Relaxed structures from a DFT study of interstitial H in amorphous Al-Sn-Zn oxide (Al:Sn:Zn = 1:2:4)

They can include metastable forms and reference structures, such as a clean host or a free molecule. Learned potentials proposed many of the starting structures, and made any amorphous part.

A periodic cell (Al10HO95Sn20Zn40, charge +1), relaxed in HSE06:
166
Lattice="12.6336 0 0 0 12.6336 0 0 0 12.6336" pbc="T T T"
O 12.404 12.244 0.029
O 2.593 11.113 0.281
Al 7.248 10.717 0.433
Zn 8.132 0.932 0.527
O 4.716 6.572 0.509
O 10.312 6.836 0.643
O 4.822 0.186 0.723
O 2.032 1.458 0.673
O 4.71 3.646 0.697
O 0.87 7.733 0.724
Zn 1.771 9.322 0.746
O 5.687 9.95 0.694
O 11.995 2.636 0.891
O 7.654 5.334 0.864
O 1.197 4.548 1.06
Sn 6.697 3.503 1.218
Sn 9.908 8.742 1.186
Sn 1.295 12.267 1.364
Zn 4.107 1.839 1.498
Zn 10.276 3.205 1.5
Zn 4.886 8.2 1.46
Sn 4.248 11.045 1.58
O 8.425 2.594 1.702
Zn 4.235 5.21 1.823
Zn 1.262 6.259 1.787
O 7.85 11.863 1.765
Sn 1.05 2.759 1.982
O 10.41 10.509 2.038
O 3.33 9.271 2.115
O 0.672 10.498 2.137
Zn 7.326 6.625 2.324
O 8.377 8.33 2.356
O 0.433 0.831 2.706
O 5.942 2.042 2.661
O 2.937 2.681 2.74
O 10.117 0.727 2.834
O 6.032 4.667 2.808
O 2.932 11.983 2.832
Zn 6.462 0.209 3.034
O 11.222 8.335 2.96
O 5.847 7.679 3.077
Al 11.893 10.053 3.106
O 5.562 11.093 3.216
Sn 9.213 11.602 3.279
O 10.472 3.516 3.509
O 3.431 5.466 3.589
O 1.169 6.753 3.609
Al 11.652 0.501 3.653
Zn 8.909 2.127 3.691
Zn 2.163 9.96 3.657
O 0.731 3.616 3.772
Zn 6.543 9.383 3.805
Al 5.965 3.305 3.953
O 8.388 6.345 4.088
Zn 9.298 8.328 4.088
O 11.28 11.458 4.18
Zn 9.734 5.091 4.276
O 8.017 0.322 4.397
Zn 5.09 6.413 4.399
O 8.393 10.136 4.419
Zn 4.196 11.973 4.431
Sn 2.769 3.551 4.482
O 0.36 9.483 4.512
O 7.617 3.362 4.599
H 7.623 6.003 4.64
Sn 12.294 7.497 4.613
Al 11.888 3.482 4.726
Al 2.344 6.403 4.944
O 11.799 1.608 4.962
O 4.68 3.261 5.101
O 5.392 0.591 5.211
O 11.433 5.358 5.194
O 3.462 10.392 5.233
O 3.723 7.39 5.472
O 10.627 8.083 5.485
O 2.267 1.988 5.729
O 6.435 5.683 5.667
O 6.203 8.601 5.743
O 2.33 4.887 5.823
Al 7.009 0.439 5.891
Zn 12.082 10.73 5.987
O 1.05 7.161 6.053
Zn 4.175 1.661 6.319
O 0.815 12.051 6.348
Sn 4.335 9.005 6.435
O 9.747 3.434 6.531
O 12.437 3.383 6.483
Sn 7.716 3.962 6.517
Zn 8.276 10.392 6.46
Sn 0.431 1.363 6.556
O 7.543 1.857 6.809
Sn 7.263 7.138 6.808
Zn 2.404 11.174 6.87
O 8.636 5.677 7.027
O 10.279 10.594 6.974
O 7.047 11.724 6.98
O 8.542 8.591 7.187
Sn 11.101 4.813 7.274
Zn 1.732 4.021 7.385
Al 1.28 8.149 7.445
Sn 10.542 8.558 7.444
O 2.61 9.29 7.449
O 12.517 9.228 7.498
Zn 9.794 1.803 7.585
O 3.733 12.369 7.622
O 11.412 0.782 7.787
O 11.055 6.679 7.913
O 4.513 2.251 8.169
O 6.603 3.986 8.23
O 5.231 9.59 8.159
O 1.392 1.918 8.31
Zn 5.579 11.564 8.395
O 0.28 4.833 8.468
Zn 6.753 1.997 8.614
Zn 4.661 4.224 8.599
O 6.444 7.007 8.601
Zn 10.662 11.554 8.598
O 2.918 4.786 8.74
O 1.435 7.451 9.03
Sn 3.272 0.99 9.121
O 10.506 4.26 9.21
O 8.793 1.764 9.268
Al 5.969 8.545 9.405
O 10.71 8.838 9.433
Zn 0.022 0.58 9.53
Zn 12.626 3.202 9.458
Zn 0.109 9.497 9.529
O 6.46 0.405 9.62
Zn 7.093 5.397 9.593
O 12.223 11.366 9.733
Zn 10.785 6.304 9.784
Sn 1.505 5.619 9.929
O 7.339 9.4 9.981
Zn 2.801 8.297 10.271
O 9.623 11.224 10.323
O 4.2 11.983 10.291
Zn 8.373 0.058 10.372
O 1.794 0.507 10.421
O 11.579 1.995 10.49
O 4.737 8.016 10.545
Sn 9.698 2.97 10.592
O 5.309 5.154 10.565
O 9.133 7.059 10.713
Sn 9.146 9.217 10.661
O 8.209 4.404 10.841
O 1.58 9.641 10.798
O 4.061 1.968 10.886
O 1.215 3.762 10.925
O 12.328 6.05 10.988
Zn 2.447 11.33 10.954
O 2.721 6.455 11.222
Sn 5.474 0.463 11.431
Zn 5.113 3.498 11.43
Al 4.454 6.48 11.41
Zn 2.113 2.174 11.533
Zn 11.476 11.022 11.53
O 9.502 1.361 11.896
O 7.163 12.084 11.953
O 10.97 9.195 12.079
O 6.578 2.173 12.197
Sn 9.073 5.7 12.174
Zn 12.065 7.519 12.199
Zn 11.433 1.193 12.338
O 10.392 4.176 12.253
Zn 12.469 4.383 12.266
O 8.458 9.548 12.569

A periodic cell (Al10HO95Sn20Zn40, charge -1), relaxed in r2SCAN:
166
Lattice="12.6336 0 0 0 12.6336 0 0 0 12.6336" pbc="T T T"
O 12.373 12.298 0.026
O 2.59 11.071 0.262
Al 7.257 10.678 0.428
Zn 8.048 0.941 0.488
O 4.768 6.529 0.45
O 10.496 6.915 0.615
O 4.792 0.132 0.719
O 1.983 1.447 0.659
O 4.513 3.546 0.69
O 0.956 7.69 0.668
Zn 1.802 9.295 0.738
O 5.705 9.88 0.691
O 11.885 2.659 0.997
O 1.204 4.519 1.044
Sn 6.697 3.597 1.165
Sn 9.972 8.77 1.21
Sn 1.284 12.25 1.346
O 8.31 5.331 1.427
Zn 4.069 1.807 1.493
Zn 10.16 3.384 1.533
Zn 4.937 8.117 1.468
Sn 4.258 10.989 1.571
O 8.367 2.545 1.673
Zn 4.175 5.161 1.741
O 7.841 11.848 1.74
Zn 1.293 6.23 1.765
Sn 0.995 2.736 1.996
O 10.443 10.56 2.047
O 3.357 9.209 2.118
O 0.663 10.466 2.08
O 8.421 8.409 2.388
O 5.887 2.026 2.609
Zn 7.499 6.641 2.616
O 0.425 0.793 2.726
O 2.855 2.545 2.8
O 5.97 4.672 2.796
O 2.917 11.924 2.83
O 10.101 0.751 2.86
Zn 6.441 0.215 2.958
O 11.262 8.366 2.965
O 5.88 7.623 3.088
Al 11.924 10.08 3.127
O 5.58 11.075 3.204
Sn 9.193 11.619 3.277
O 10.344 3.655 3.542
O 3.411 5.439 3.53
O 1.193 6.781 3.568
Zn 2.193 9.926 3.65
Al 11.635 0.513 3.672
Zn 8.876 2.151 3.66
O 0.656 3.663 3.766
Zn 6.579 9.357 3.781
Al 5.912 3.27 3.903
Zn 9.339 8.404 4.161
O 11.3 11.47 4.21
Zn 9.56 5.249 4.279
O 7.962 0.326 4.362
Zn 5.17 6.266 4.38
O 8.398 10.174 4.449
Zn 4.196 11.975 4.399
Sn 2.717 3.553 4.468
O 8.391 6.684 4.515
O 0.427 9.511 4.502
O 7.555 3.316 4.555
Sn 12.31 7.488 4.608
Al 11.795 3.559 4.721
O 11.753 1.665 4.944
Al 2.385 6.431 4.887
O 4.631 3.228 5.063
O 5.348 0.593 5.203
O 11.367 5.453 5.176
O 3.489 10.387 5.205
O 3.794 7.379 5.382
O 10.754 8.28 5.508
O 6.266 8.605 5.676
O 2.204 2.04 5.781
O 2.328 4.928 5.79
Al 6.97 0.406 5.862
O 6.274 5.492 5.858
O 1.106 7.196 6.025
Zn 12.082 10.726 5.998
Zn 4.127 1.657 6.303
O 0.796 12.077 6.343
Sn 4.397 8.983 6.384
O 9.702 3.347 6.451
O 12.372 3.455 6.48
Sn 7.636 3.916 6.484
Sn 7.418 7.034 6.521
Zn 8.242 10.351 6.49
Sn 0.362 1.4 6.568
O 7.51 1.802 6.809
Zn 2.394 11.168 6.817
O 7 11.683 6.945
O 10.267 10.635 7.014
O 8.721 5.551 7.074
O 8.579 8.549 7.141
Sn 10.915 4.846 7.248
Zn 1.64 4.12 7.333
Al 1.316 8.173 7.43
O 2.662 9.295 7.413
Sn 10.565 8.601 7.476
O 12.563 9.269 7.52
Zn 9.692 1.769 7.554
O 3.703 12.365 7.6
O 11.341 0.808 7.783
O 11.056 6.709 7.934
O 4.499 2.242 8.136
O 5.278 9.576 8.115
O 6.628 3.918 8.278
O 1.306 1.876 8.353
O 6.591 6.985 8.438
Zn 5.548 11.54 8.391
O 0.246 4.865 8.487
Zn 6.704 1.965 8.625
Zn 4.675 4.219 8.606
Zn 10.672 11.634 8.598
O 2.902 4.731 8.701
O 1.502 7.443 8.992
Sn 3.23 0.999 9.103
O 10.476 4.274 9.204
O 8.755 1.775 9.277
Al 6.079 8.476 9.277
Zn 12.566 3.247 9.46
Zn 7.145 5.424 9.517
O 10.772 8.858 9.467
Zn 0.129 9.538 9.537
O 6.456 0.34 9.574
Zn 0.03 0.634 9.584
O 12.245 11.411 9.723
Zn 10.799 6.307 9.81
Sn 1.524 5.616 9.914
O 7.394 9.389 9.925
Zn 2.881 8.3 10.197
O 9.648 11.257 10.334
O 4.189 11.937 10.257
Zn 8.357 0.059 10.367
O 4.819 7.958 10.428
O 1.798 0.499 10.471
O 11.559 2.026 10.524
O 5.3 5.11 10.475
Sn 9.661 3 10.603
Sn 9.183 9.23 10.674
O 1.628 9.616 10.75
O 4.04 1.964 10.84
O 9.18 7.093 10.776
O 1.201 3.762 10.933
O 8.244 4.514 10.868
Zn 2.444 11.32 10.936
O 12.359 6.077 10.982
O 2.761 6.463 11.191
Al 4.498 6.454 11.343
Sn 5.455 0.422 11.407
Zn 2.146 2.211 11.545
Zn 5.125 3.483 11.463
Zn 11.46 11.095 11.513
O 9.459 1.363 11.889
O 7.149 12.007 11.915
O 6.513 2.048 12.134
O 11.03 9.271 12.086
O 10.43 4.209 12.236
Zn 12.122 7.587 12.153
Zn 12.463 4.406 12.266
Sn 9.121 5.761 12.296
Zn 11.367 1.245 12.404
H 6.622 4.654 12.458
O 8.487 9.527 12.575

A periodic cell (Al10HO95Sn20Zn40, charge -1), relaxed in HSE06:
166
Lattice="12.6336 0 0 0 12.6336 0 0 0 12.6336" pbc="T T T"
O 12.358 12.304 0.032
O 2.572 11.078 0.274
O 4.761 6.54 0.434
Al 7.257 10.688 0.432
Zn 8.049 0.957 0.485
O 10.488 6.931 0.625
O 4.77 0.133 0.711
O 1.954 1.452 0.666
O 4.52 3.545 0.705
O 0.96 7.691 0.654
O 5.702 9.902 0.69
Zn 1.799 9.295 0.789
O 11.867 2.656 1.02
O 1.173 4.511 1.059
Sn 6.694 3.589 1.178
Sn 9.965 8.783 1.202
Sn 1.268 12.257 1.34
O 8.297 5.35 1.398
Zn 4.951 8.131 1.449
Zn 4.064 1.812 1.508
Zn 10.154 3.403 1.553
Sn 4.251 11.001 1.567
O 8.36 2.556 1.685
Zn 4.202 5.172 1.74
O 7.849 11.852 1.742
Zn 1.259 6.231 1.761
Sn 0.974 2.734 2.003
O 3.366 9.226 2.115
O 0.654 10.482 2.082
O 10.435 10.558 2.052
O 8.43 8.426 2.38
O 5.883 2.022 2.614
Zn 7.521 6.657 2.612
O 0.416 0.788 2.724
O 2.828 2.547 2.799
O 5.98 4.658 2.794
O 2.914 11.916 2.833
O 10.095 0.746 2.883
Zn 6.454 0.213 2.969
O 11.266 8.377 2.97
O 5.884 7.623 3.071
Al 11.918 10.089 3.124
O 5.575 11.08 3.191
Sn 9.194 11.621 3.275
O 3.407 5.439 3.522
O 10.338 3.658 3.567
O 1.179 6.776 3.566
Al 11.634 0.511 3.679
Zn 8.875 2.159 3.675
Zn 2.202 9.972 3.653
O 0.645 3.649 3.773
Zn 6.579 9.354 3.781
Al 5.903 3.265 3.906
Zn 9.355 8.412 4.157
O 11.294 11.469 4.208
Zn 9.582 5.263 4.346
O 7.959 0.319 4.367
Zn 5.168 6.278 4.38
O 8.407 10.183 4.438
Zn 4.212 11.963 4.402
Sn 2.703 3.55 4.461
O 8.397 6.7 4.505
O 0.433 9.525 4.492
O 7.535 3.303 4.574
Sn 12.333 7.526 4.605
Al 11.791 3.55 4.739
Al 2.387 6.428 4.868
O 11.764 1.654 4.956
O 4.61 3.227 5.046
O 5.344 0.592 5.222
O 11.378 5.432 5.212
O 3.502 10.385 5.223
O 3.786 7.379 5.38
O 10.772 8.267 5.51
O 6.252 8.585 5.67
O 2.196 2.048 5.784
O 2.32 4.93 5.768
O 6.285 5.492 5.846
Al 6.969 0.41 5.866
O 1.113 7.203 6.009
Zn 12.08 10.733 5.998
Zn 4.121 1.674 6.307
Sn 4.396 8.971 6.383
O 0.803 12.075 6.353
O 9.702 3.348 6.465
O 12.37 3.434 6.497
Sn 7.634 3.911 6.485
Sn 7.422 7.028 6.505
Zn 8.258 10.355 6.481
Sn 0.368 1.391 6.573
O 7.511 1.804 6.809
Zn 2.402 11.162 6.832
O 7.012 11.687 6.944
O 8.723 5.543 7.019
O 10.277 10.617 7.017
O 8.589 8.538 7.102
Zn 1.62 4.152 7.314
Sn 10.919 4.839 7.252
Al 1.321 8.163 7.422
O 2.668 9.278 7.409
Sn 10.564 8.589 7.473
O 12.565 9.25 7.515
Zn 9.712 1.778 7.57
O 3.701 12.355 7.63
O 11.348 0.794 7.781
O 11.027 6.7 7.932
O 4.483 2.235 8.148
O 5.283 9.56 8.103
O 6.625 3.916 8.264
O 1.301 1.848 8.356
O 6.614 6.976 8.421
Zn 5.557 11.537 8.386
O 0.229 4.867 8.489
Zn 6.724 1.961 8.625
Zn 4.656 4.206 8.614
Zn 10.666 11.617 8.605
O 2.881 4.729 8.692
O 1.51 7.416 8.968
Sn 3.242 0.988 9.118
O 10.464 4.272 9.194
O 8.766 1.788 9.287
Al 6.091 8.46 9.261
Zn 12.599 3.228 9.445
Zn 7.133 5.407 9.517
O 10.755 8.875 9.451
Zn 0.138 9.558 9.512
O 6.455 0.347 9.588
Zn 0.037 0.625 9.58
O 12.232 11.413 9.737
Zn 10.801 6.289 9.806
Sn 1.518 5.611 9.907
O 7.407 9.359 9.914
Zn 2.889 8.285 10.161
O 9.631 11.253 10.335
O 4.199 11.95 10.274
Zn 8.358 0.073 10.383
O 4.832 7.94 10.405
O 1.81 0.5 10.468
O 11.56 2.037 10.52
O 5.293 5.094 10.472
Sn 9.671 3.011 10.603
Sn 9.184 9.228 10.674
O 1.656 9.623 10.69
O 4.044 1.961 10.843
O 9.203 7.098 10.797
O 1.207 3.764 10.928
O 8.263 4.524 10.871
Zn 2.458 11.317 10.947
O 12.366 6.081 10.977
O 2.768 6.456 11.163
Al 4.499 6.449 11.329
Sn 5.457 0.424 11.414
Zn 2.15 2.205 11.548
Zn 5.127 3.478 11.483
Zn 11.441 11.099 11.519
O 9.457 1.387 11.885
O 7.143 12.015 11.925
O 11.015 9.273 12.085
O 6.504 2.036 12.151
O 10.434 4.218 12.237
Zn 12.112 7.585 12.159
Zn 12.466 4.406 12.255
Sn 9.134 5.766 12.296
Zn 11.369 1.264 12.403
H 6.637 4.622 12.459
O 8.484 9.538 12.569

A periodic cell (Al10HO95Sn20Zn40, charge -1), relaxed in r2SCAN:
166
Lattice="12.6336 0 0 0 12.6336 0 0 0 12.6336" pbc="T T T"
H 6.187 6.629 0.097
O 5.22 6.81 0.091
O 12.329 12.328 0.07
O 2.572 11.141 0.25
Al 7.244 10.679 0.379
Zn 8.091 0.864 0.494
O 4.873 3.933 0.536
Zn 1.74 9.352 0.503
O 4.824 0.124 0.637
O 10.308 6.881 0.625
O 5.684 9.891 0.619
O 1.963 1.507 0.671
O 0.841 7.782 0.72
O 11.792 2.792 0.983
O 1.154 4.609 1.053
Sn 9.893 8.747 1.19
Sn 6.675 3.452 1.349
Sn 1.261 12.287 1.347
Zn 9.965 3.577 1.48
Zn 4.943 8.149 1.475
Sn 4.263 10.997 1.516
O 8.128 4.968 1.573
O 8.338 2.354 1.743
O 7.864 11.769 1.739
Zn 3.9 1.412 1.809
Zn 1.24 6.318 1.783
Sn 0.926 2.817 1.952
Zn 3.944 4.645 2.006
O 3.34 9.216 2.04
O 10.48 10.501 2.032
O 0.753 10.506 2.153
O 8.334 8.414 2.406
O 5.761 1.879 2.643
O 2.927 2.877 2.631
Zn 7.543 6.562 2.585
O 0.455 0.865 2.731
O 3.118 12.271 2.688
O 10.167 0.688 2.847
Zn 6.504 0.106 2.974
O 5.786 4.472 2.959
O 5.864 7.484 3.008
O 11.243 8.315 2.99
Al 11.962 10.022 3.114
O 5.581 10.98 3.163
Sn 9.251 11.576 3.263
O 10.335 3.62 3.552
O 1.234 6.791 3.612
Zn 2.186 9.611 3.622
Al 11.683 0.48 3.689
Zn 8.94 2.091 3.668
O 3.344 5.38 3.654
Zn 6.671 9.254 3.679
O 0.633 3.601 3.791
Al 5.826 3.057 4.019
Zn 9.399 8.395 4.144
O 11.374 11.423 4.196
O 8.014 0.274 4.346
Zn 9.606 5.237 4.27
Zn 5.176 6.139 4.331
O 8.466 10.152 4.446
Zn 4.246 11.89 4.386
Sn 2.632 3.469 4.543
O 8.437 6.67 4.463
O 0.444 9.422 4.497
O 7.5 3.143 4.561
Sn 12.311 7.429 4.643
Al 11.761 3.496 4.761
O 11.733 1.609 4.988
Al 2.379 6.349 4.976
O 4.53 3.102 5.145
O 3.439 10.324 5.121
O 5.414 0.538 5.176
O 11.399 5.437 5.171
O 3.81 7.311 5.389
O 10.773 8.253 5.532
O 2.175 1.817 5.624
O 6.288 8.563 5.565
O 6.334 5.452 5.799
Al 7.041 0.392 5.856
O 2.277 4.833 5.889
Zn 12.107 10.693 6
O 1.112 7.145 6.079
Zn 4.091 1.499 6.312
Sn 4.427 8.949 6.309
O 9.758 3.336 6.412
Sn 7.687 3.887 6.428
Sn 7.46 7.023 6.434
O 0.801 12.037 6.409
O 12.386 3.431 6.5
Zn 8.297 10.355 6.475
Sn 0.378 1.368 6.598
O 7.603 1.766 6.813
Zn 2.411 11.126 6.814
O 8.762 5.538 7.024
O 10.299 10.645 7.013
O 7.068 11.69 6.953
O 8.601 8.542 7.105
Sn 10.948 4.853 7.255
O 2.714 9.253 7.407
Zn 1.677 4.038 7.491
Al 1.328 8.164 7.453
Sn 10.588 8.596 7.487
O 12.603 9.284 7.513
Zn 9.745 1.775 7.569
O 3.71 12.382 7.562
O 11.411 0.826 7.865
O 11.098 6.713 7.953
O 5.349 9.64 7.969
O 4.5 2.252 8.101
O 6.637 3.907 8.177
O 1.43 1.997 8.284
O 6.614 7.013 8.323
Zn 5.589 11.585 8.341
Zn 4.684 4.218 8.523
O 0.271 4.892 8.543
Zn 6.784 1.99 8.609
Zn 10.727 11.576 8.633
O 2.943 4.826 8.771
Sn 3.246 1.043 9.094
O 1.458 7.501 9.061
Al 6.136 8.532 9.126
O 10.473 4.261 9.196
O 8.795 1.762 9.273
Zn 7.199 5.447 9.367
O 10.823 8.983 9.432
O 6.465 0.382 9.57
Zn 12.613 0.691 9.645
Zn 12.498 3.334 9.552
Zn 0.143 9.537 9.582
Zn 10.817 6.244 9.836
O 12.301 11.435 9.788
O 7.406 9.434 9.863
Sn 1.546 5.659 9.999
Zn 2.896 8.398 10.119
O 4.789 8.013 10.161
O 4.168 12.016 10.231
O 5.353 5.146 10.323
Zn 8.399 0.073 10.359
O 9.665 11.259 10.355
O 1.786 0.595 10.454
O 11.546 2.079 10.59
Sn 9.586 3.042 10.639
O 9.251 7.119 10.578
Sn 9.194 9.204 10.63
O 4.096 2.047 10.844
O 8.047 4.392 10.766
O 1.656 9.655 10.842
Zn 2.418 11.411 10.918
O 1.2 3.809 10.995
O 12.374 6.068 11.031
Al 4.567 6.52 11.08
O 2.838 6.54 11.246
Zn 5.357 3.538 11.329
Sn 5.472 0.498 11.385
Zn 2.206 2.284 11.55
Zn 11.419 11.101 11.546
O 9.448 1.349 11.88
O 7.155 12.056 11.911
O 10.997 9.256 12.082
O 6.573 2.147 12.184
O 10.211 4.338 12.21
Sn 8.666 5.916 12.225
Zn 11.973 7.502 12.243
Zn 12.32 4.43 12.288
Zn 11.322 1.292 12.463
O 8.457 9.523 12.533

A periodic cell (Al10HO95Sn20Zn40, charge -1), relaxed in HSE06:
166
Lattice="12.6336 0 0 0 12.6336 0 0 0 12.6336" pbc="T T T"
H 6.179 6.63 0.064
O 5.224 6.842 0.051
O 12.305 12.339 0.081
O 2.553 11.145 0.267
Al 7.243 10.691 0.377
Zn 8.077 0.887 0.479
O 4.797 0.123 0.625
O 4.942 3.995 0.555
O 10.307 6.903 0.629
Zn 1.74 9.356 0.58
O 5.681 9.914 0.619
O 1.933 1.513 0.682
O 0.85 7.773 0.695
O 11.771 2.804 1.004
O 1.132 4.599 1.067
Sn 9.878 8.756 1.173
Sn 1.238 12.294 1.337
Sn 6.69 3.462 1.4
Zn 9.936 3.612 1.488
Zn 4.97 8.164 1.455
Sn 4.259 11.009 1.513
O 8.149 4.93 1.645
O 7.878 11.766 1.735
Zn 3.882 1.391 1.839
O 8.324 2.339 1.763
Zn 1.208 6.318 1.783
Sn 0.902 2.816 1.959
Zn 3.955 4.609 2.03
O 3.351 9.235 2.042
O 10.476 10.481 2.041
O 0.745 10.518 2.151
O 8.343 8.423 2.399
O 5.745 1.862 2.647
O 2.905 2.875 2.636
Zn 7.57 6.569 2.58
O 0.447 0.86 2.729
O 3.119 12.26 2.695
O 10.167 0.673 2.868
Zn 6.526 0.102 2.964
O 5.777 4.434 2.997
O 5.873 7.475 2.989
O 11.256 8.309 3.004
Al 11.965 10.014 3.116
O 5.585 10.986 3.147
Sn 9.256 11.57 3.256
O 10.329 3.619 3.577
O 1.219 6.771 3.615
Zn 2.21 9.649 3.642
Al 11.686 0.471 3.697
Zn 8.944 2.091 3.679
O 3.336 5.374 3.657
Zn 6.682 9.241 3.679
O 0.62 3.582 3.797
Al 5.801 3.011 4.042
Zn 9.425 8.402 4.14
O 11.377 11.414 4.191
O 8.013 0.258 4.344
Zn 9.627 5.249 4.305
Zn 5.176 6.133 4.326
O 8.48 10.155 4.434
Zn 4.283 11.887 4.386
Sn 2.609 3.468 4.544
O 8.456 6.688 4.465
O 0.463 9.425 4.486
O 7.469 3.098 4.589
Sn 12.328 7.444 4.647
Al 11.751 3.484 4.776
O 11.74 1.596 4.996
Al 2.379 6.344 4.967
O 4.493 3.094 5.147
O 3.47 10.328 5.135
O 5.417 0.561 5.195
O 11.41 5.439 5.191
O 3.806 7.311 5.385
O 10.805 8.267 5.538
O 2.153 1.835 5.644
O 6.279 8.544 5.56
O 6.36 5.452 5.782
Al 7.05 0.4 5.854
O 2.261 4.833 5.877
Zn 12.106 10.691 5.999
O 1.12 7.153 6.067
Zn 4.069 1.505 6.329
Sn 4.429 8.935 6.308
O 9.761 3.351 6.406
Sn 7.688 3.885 6.421
Sn 7.47 7.019 6.419
O 0.803 12.035 6.411
O 12.373 3.419 6.512
Zn 8.312 10.358 6.465
Sn 0.37 1.357 6.605
O 7.642 1.755 6.818
Zn 2.417 11.125 6.822
O 7.07 11.69 6.94
O 8.758 5.529 7.001
O 10.306 10.633 7.016
O 8.615 8.531 7.071
Sn 10.949 4.854 7.251
Al 1.336 8.157 7.449
O 2.72 9.244 7.392
Zn 1.653 4.05 7.48
Sn 10.589 8.592 7.485
O 12.61 9.271 7.515
Zn 9.748 1.781 7.56
O 3.701 12.381 7.587
O 11.402 0.817 7.85
O 11.07 6.709 7.946
O 5.354 9.63 7.954
O 4.468 2.244 8.118
O 6.626 3.889 8.144
O 1.399 1.955 8.3
O 6.63 7.007 8.3
Zn 5.598 11.587 8.333
Zn 4.664 4.196 8.533
O 0.258 4.904 8.538
Zn 6.829 1.987 8.612
Zn 10.718 11.569 8.638
O 2.918 4.802 8.771
O 1.479 7.472 9.037
Sn 3.249 1.033 9.115
Al 6.147 8.52 9.105
O 10.481 4.251 9.179
O 8.813 1.771 9.28
Zn 7.187 5.424 9.338
O 10.811 9.014 9.412
Zn 12.497 3.342 9.546
O 6.463 0.397 9.584
Zn 12.628 0.702 9.631
Zn 0.151 9.577 9.553
Zn 10.825 6.229 9.83
O 7.422 9.405 9.845
O 12.284 11.457 9.797
Sn 1.542 5.654 9.991
O 4.795 7.999 10.126
Zn 2.895 8.383 10.099
O 4.179 12.039 10.246
O 5.347 5.13 10.307
Zn 8.4 0.089 10.373
O 9.645 11.258 10.354
O 1.801 0.596 10.464
O 11.544 2.088 10.587
Sn 9.594 3.056 10.635
O 9.291 7.137 10.594
Sn 9.199 9.203 10.626
O 8.063 4.388 10.728
O 1.675 9.669 10.784
O 4.099 2.054 10.86
Zn 2.439 11.408 10.932
O 1.194 3.815 10.992
O 12.384 6.075 11.025
Al 4.572 6.516 11.051
O 2.848 6.527 11.217
Sn 5.472 0.516 11.393
Zn 5.367 3.545 11.359
Zn 11.401 11.115 11.544
Zn 2.2 2.284 11.554
O 9.441 1.375 11.874
O 7.142 12.068 11.919
O 10.98 9.269 12.076
O 6.561 2.145 12.213
O 10.2 4.349 12.198
Sn 8.638 5.941 12.208
Zn 11.962 7.51 12.239
Zn 12.314 4.435 12.286
Zn 11.317 1.319 12.462
O 8.45 9.533 12.522
